First-principles data

PBEsol ΔSCF on r2SCAN+rVV10 geometries gives a Cl atom (bonded to Hf of the surface) of reacted HfCl4 (split into Cl3Hf (on Hf and O) and Cl (on Hf)) on hydroxylated monoclinic HfO2(-111), with 2.3 terminal OH and 2.3 bridging OH per nm² (coverage 0.76 per nm²) (remark: not checked against measurements; other products may be lower) a ΔBE(Cl 2p3/2) vs. Cl bonded to Hf in HfCl4(g) of -3.49 eV.

HSE06 (partly with r2SCAN force constants) + T-matrix and Boltzmann transport gives an Au-for-Zn substitution in GaInZnO4 (space group R3m) (ordered model, charge +1, no free-carrier scattering, 1e20 defects/cm³, averaged over directions) (remark: the same calculation in r2SCAN missed its lab check on dopants that give free carriers; the defect's scattering is probably a little low; the real, disordered material conducts heat much less well) a lattice thermal conductivity κL at 300 K including only the force-constant perturbation of the defect of 19.7 W/m·K.